First-principles data

When the reaction In(CH3)3(g) → In(CH3)2* + CH3* (dissociative adsorption; In(CH3)2 goes to the N atom and CH3 to the In atom) at two bonded surface atoms (bare In and bare N) on clean InN(10-10) surface (in-plane supercell area 1.61 nm²) is calculated with r²SCAN+rVV10, the new In-N bond length in the product is 2.12 Å and the new C-In bond length in the product is 2.18 Å.